According to r²SCAN+rVV10, gallium(III) arsenide has a density of 5.34 g/cc, a signed distance to the hull of all other phases (positive above) of -441 meV/atom and a cohesive energy (E_coh) of 3.49 eV per atom. Measurements on it find a density of 5.32 g/cm³ (semi-insulating) and a cohesive energy of 146 kcal/mol, or 3.17 eV per atom.
According to r²SCAN+rVV10, tetragonal TiBi4 [P4/mcc] has a density of 10.05 g/cc, a signed distance to the hull of all other phases (positive above) of 70 meV/atom, a cohesive energy (E_coh) of 3.07 eV per atom and a density of states at the Fermi level of 0.68 per eV per atom.